Within LDA, a neutral vacant F site (VF) (site 1 of 3) in a sheet of In₃SeF₇ (33-atom cell) (remark: doubtful) is found to have a WF of 4.61 eV. Within r²SCAN+D3(BJ)-ATM+SOC, the (10-10) surface of TaMo5 [P-3m1] (11.6 Å film) is found to have a WF of 3.97 eV. A (110) film of LaPtAs (about 7 Å thick (on the ordered crystal's own axes), with Eu for the outermost La) was studied in HSE06, where its WF equals 3.88 eV. A (001) film of Y3Cu2Zn4 (about 8 Å thick (on the ordered crystal's own axes), with Sc for the outermost Y) was studied in vdW-DF-cx, where its WF equals 2.92 eV. Within mBEEF, a cubic Sr₈N₄O(001) slab [F4̄3m] (10.8 Å film) is found to have a WF of 2.76 eV. Within r²SCAN, an orthorhombic NbMo₄(010) slab [Fmmm] (9.0 Å film) is found to have a WF of 4.53 eV. Within GAM, the (11-20) surface of PtAu2 [P-3m1] (7.1 Å film) is found to have a WF of 4.84 eV. Within r²SCAN+rVV10, a monoclinic Zr₅Ni₂(001) slab [C2/c] (9.3 Å film) is found to have a WF of 3.73 eV. The (110) surface of BaPdIn [P213] (10.1 Å film) was studied in r²SCAN+SOC, where its WF equals 2.46 eV. Within r²SCAN, the (100) surface of IrAgGe2 [Pmn21] (7.4 Å film) is found to have a WF of 4.27 eV. Within HISS, a rhombohedral In₆Al₇(101̄1) slab [R3̄m] (14.3 Å film) is found to have a WF of 4.18 eV. Within r²SCAN+rVV10, the (101) surface of CaLaCo4Ge4 [P4/mmm] (14.8 Å film) is found to have a WF of 4.47 eV. Within LDA, a hexagonal MnCuGa(112̄0) slab [P6₃/mmc] (8.2 Å film) is found to have a WF of 4.93 eV. a tetragonal Ag₂CuSnSe₄(100) slab [I4̄] (14.7 Å film) was studied in r²SCAN+D3(BJ), where its WF equals 5.25 eV. an orthorhombic Pd₄Au₃(001) slab [Immm] (9.9 Å film) was studied in r²SCAN+D3(BJ)-ATM, where its WF equals 4.77 eV. Within r²SCAN+rVV10, a rhombohedral CoPt₂Ni₄(112̄0) slab [R3m] (3.9 Å film) is found to have a WF of 4.72 eV. Within PBEsol, the (10-10) surface of PdPtSb2 [P-3m1] (14.3 Å film) is found to have a WF of 4.58 eV. Within PBEsol, the (110) surface of RhCoAl2 [Fm-3m] (4.1 Å film) is found to have a WF of 4.83 eV. Within EV93, a rhombohedral Ni₂Sn₃(0001) slab [R3̄c] (10.9 Å film) is found to have a WF of 3.52 eV. Within HSE06, the (100) surface of Hf2CoGe2 [P4/mbm] (12.4 Å film) is found to have a WF of 3.81 eV. Within r²SCAN, the (001) surface of Cr2AgS4 [C2/m] (10.5 Å film) (remark: doubtful) is found to have a WF of 5.21 eV. Within r²SCAN+SOC, a hexagonal Zr₂SbP(112̄0) slab [P6₃/mmc] (9.5 Å film) is found to have a WF of 4.07 eV. The (010) surface of LaAu3Ge [Cm] (9.7 Å film) was studied in PBEsol, where its WF equals 4.13 eV. A (110)-oriented slab of HfAu₂Zn (about 9 Å thick, with Mn for the outermost Hf) was studied in HSE06, where its WF equals 4.40 eV.